How well do first-principles methods describe Sc5Ir4Si10 (P4/mbm)?

Band gap
- expt.: 0 eV (a metal, no gap)
- calculated, r2SCAN: 0.00 eV